Calculated properties

gas-phase dissociative ionization e⁻ + SbCl3(SMe2) → SbCl2(SMe2)⁺ + Cl + 2 e⁻ by PBE0-D3(BJ)//ωB97X-D3(BJ) (remark: not checked against measurements) -> thermochemical threshold energy at 0 K 9.70 eV
gas-phase dissociative ionization e⁻ + ScCl2(OSiMe3) → ScCl2 + OSiMe3⁺ (rearranged) + 2 e⁻ by PBE0-D3(BJ)//ωB97X-D3(BJ) (remark: not checked against measurements) -> thermochemical threshold energy at 0 K 11.80 eV
gas-phase dissociative ionization e⁻ + YCl2(NMe2) → YCl2 + NMe2⁺ (rearranged) + 2 e⁻ by PBE0-D3(BJ)//ωB97X-D3(BJ) (remark: not checked against measurements) -> thermochemical threshold energy at 0 K 9.56 eV
gas-phase dissociative electron attachment e⁻ + C5Me5H → C5Me5⁻ + H, parent molecule: pentamethylcyclopentadiene by CCSD(T)//ωB97X-D3(BJ) (remark: not checked against measurements) -> thermochemical threshold energy at 0 K 2.06 eV
gas-phase dissociative ionization e⁻ + LaCl2(OtBu) → LaCl(OtBu) + Cl⁺ + 2 e⁻ by PBE0-D3(BJ)//ωB97X-D3(BJ) (remark: not checked against measurements) -> thermochemical threshold energy at 0 K 18.18 eV
the gas-phase dissociative ionization e⁻ + Cr(CO)4(PH3) → Cr(CO)4⁺ + PH3 + 2 e⁻ by r²SCAN-D4//ωB97X-D3(BJ) (remark: not checked against measurements; a ground state's spin is unsure) -> thermochemical threshold energy at 0 K 9.14 eV
gas-phase ion-pair formation e⁻ + SiH3(NsBu2) → SiH3⁻ + NsBu2⁺ (rearranged) + e⁻ by CCSD(T)//ωB97X-D3(BJ) (remark: not checked against measurements) -> thermochemical threshold energy at 0 K 6.93 eV
gas-phase dissociative ionization e⁻ + Rh(allyl)(CO)2 → Rh(CO)2⁺ + allyl + 2 e⁻ by CCSD(T)//ωB97X-D3(BJ) (remark: not checked against measurements; a ground state's spin is unsure) -> thermochemical threshold energy at 0 K 11.27 eV
gas-phase ion-pair formation e⁻ + SbMe2(tBu) → SbMe2⁻ + tBu⁺ + e⁻ by ωB97M-V//ωB97X-D3(BJ) (remark: not checked against measurements) -> thermochemical threshold energy at 0 K 7.93 eV
gas-phase dissociative ionization e⁻ + BMe2(NC4H8) → BMe2 + NC4H8⁺ (rearranged) + 2 e⁻, ligand: pyrrolidino by B2GP-PLYP-D3(BJ)//ωB97X-D3(BJ) (remark: not checked against measurements) -> thermochemical threshold energy at 0 K 10.46 eV
gas-phase dissociative ionization e⁻ + PtHMe(cod) → PtMe(cod)⁺ + H + 2 e⁻, cod: 1,5-cyclooctadiene by r²SCAN-D4//ωB97X-D3(BJ) (remark: not checked against measurements) -> thermochemical threshold energy at 0 K 9.37 eV
gas-phase dissociative electron attachment e⁻ + InCl2(hfac) → InCl(hfac) + Cl⁻, hfac: hexafluoroacetylacetonato by ωB97M-V//ωB97X-D3(BJ) (remark: not checked against measurements) -> thermochemical threshold energy at 0 K 0.30 eV
gas-phase dissociative electron attachment e⁻ + MnEt(CO)4 → MnEt(CO)3⁻ + CO by B2GP-PLYP-D3(BJ)//ωB97X-D3(BJ) (remark: not checked against measurements; the double hybrid and the other functionals disagree; spin-contaminated) -> thermochemical threshold energy at 0 K 1.16 eV
gas-phase dissociative ionization e⁻ + MnCp(CO)2(NH3) → MnCp(CO)(NH3) + CO⁺ + 2 e⁻ by B2GP-PLYP-D3(BJ)//ωB97X-D3(BJ) (remark: not checked against measurements; the double hybrid and the other functionals disagree; a ground state's spin is unsure; spin-contaminated) -> thermochemical threshold energy at 0 K 17.01 eV
gas-phase dissociative ionization e⁻ + PMe2(NHtBu) → PMe(NHtBu) + CH3⁺ + 2 e⁻ by CCSD(T)//ωB97X-D3(BJ) (remark: not checked against measurements) -> thermochemical threshold energy at 0 K 12.75 eV
gas-phase dissociative ionization e⁻ + NiCl2(tmeda) → NiCl2 + tmeda⁺ + 2 e⁻, tmeda: tetramethylethylenediamine by B2GP-PLYP-D3(BJ)//ωB97X-D3(BJ) (remark: not checked against measurements) -> thermochemical threshold energy at 0 K 9.52 eV
the gas-phase dissociative electron attachment e⁻ + Hf(SiCl3)(NMe2)3 → Hf(NMe2)3 + SiCl3⁻ by B2GP-PLYP-D3(BJ)//ωB97X-D3(BJ) (remark: not checked against measurements) -> thermochemical threshold energy at 0 K 0.85 eV
gas-phase dissociative ionization e⁻ + TeMe(OtBu) → Te(OtBu)⁺ + CH3 + 2 e⁻ by r²SCAN-D4//ωB97X-D3(BJ) (remark: not checked against measurements) -> thermochemical threshold energy at 0 K 9.83 eV
gas-phase ion-pair formation e⁻ + MoF5(SMe) → MoF5⁻ + SMe⁺ (rearranged) + e⁻ by r²SCAN-D4//ωB97X-D3(BJ) (remark: not checked against measurements) -> thermochemical threshold energy at 0 K 6.84 eV
gas-phase dissociative electron attachment e⁻ + PdCl2(tmeda) → PdCl2⁻ + tmeda, tmeda: tetramethylethylenediamine by PBE0-D3(BJ)//ωB97X-D3(BJ) (remark: not checked against measurements) -> thermochemical threshold energy at 0 K -0.86 eV
gas-phase dissociative ionization e⁻ + SbH2(OSiMe3) → SbH2 + OSiMe3⁺ (rearranged) + 2 e⁻ by ωB97M-V//ωB97X-D3(BJ) (remark: not checked against measurements) -> thermochemical threshold energy at 0 K 9.32 eV
gas-phase dissociative ionization e⁻ + AsMe2(OSiMe3) → AsMe2 + OSiMe3⁺ (rearranged) + 2 e⁻ by B2GP-PLYP-D3(BJ)//ωB97X-D3(BJ) (remark: not checked against measurements) -> thermochemical threshold energy at 0 K 9.73 eV
gas-phase dissociative ionization e⁻ + Sn(SMe)4 → Sn(SMe)3 + SMe⁺ (rearranged) + 2 e⁻ by r²SCAN-D4//ωB97X-D3(BJ) (remark: not checked against measurements) -> thermochemical threshold energy at 0 K 10.58 eV
gas-phase dissociative electron attachment e⁻ + Sc(OH)(OEt)2 → Sc(OEt)2⁻ + OH by PBE0-D3(BJ)//ωB97X-D3(BJ) (remark: not checked against measurements) -> thermochemical threshold energy at 0 K 4.64 eV
gas-phase dissociative electron attachment e⁻ + TiPh(OMe)3 → Ti(OMe)3⁻ + Ph by B2GP-PLYP-D3(BJ)//ωB97X-D3(BJ) (remark: not checked against measurements) -> thermochemical threshold energy at 0 K 3.09 eV
reaction WHCl5(g) + e⁻ → WCl5⁻(g) + H(g) by CCSD(T)//ωB97X-D3(BJ) (remark: not checked against measurements) -> thermochemical threshold energy at 0 K -2.10 eV
gas-phase dissociative ionization e⁻ + Cu(acac)(py) → Cu(acac) + pyridine⁺ + 2 e⁻, acac: acetylacetonato, py: pyridine by PBE0-D3(BJ)//ωB97X-D3(BJ) (remark: not checked against measurements) -> thermochemical threshold energy at 0 K 10.31 eV
gas-phase dissociative ionization e⁻ + Zr(SiH3)(NMe2)3 → Zr(NMe2)3 + SiH3⁺ + 2 e⁻ by ωB97M-V//ωB97X-D3(BJ) (remark: not checked against measurements) -> thermochemical threshold energy at 0 K 10.90 eV
gas-phase dissociative ionization e⁻ + SeH(NMe2) → SeH + NMe2⁺ (rearranged) + 2 e⁻ by PBE0-D3(BJ)//ωB97X-D3(BJ) (remark: not checked against measurements) -> thermochemical threshold energy at 0 K 7.84 eV
gas-phase electron-impact dissociative ionization Co(CO)(NO)(N2) + e⁻ → CO⁺ + Co(NO)(N2) + 2e⁻ by CCSD(T)//ωB97X-D3(BJ) (remark: not checked against measurements; some of this molecule's thresholds have a large triples correction) -> thermochemical threshold energy at 0 K 15.68 eV
gas-phase ion-pair formation e⁻ + Ni(allyl)(hfac) → Ni(allyl)⁺ + hfac⁻ + e⁻, hfac: hexafluoroacetylacetonato by B2GP-PLYP-D3(BJ)//ωB97X-D3(BJ) (remark: not checked against measurements) -> thermochemical threshold energy at 0 K 7.22 eV
gas-phase dissociative electron attachment e⁻ + Ti(GeH3)(NMe2)3 → Ti(NMe2)3 + GeH3⁻ by PBE0-D3(BJ)//ωB97X-D3(BJ) (remark: not checked against measurements) -> thermochemical threshold energy at 0 K 0.89 eV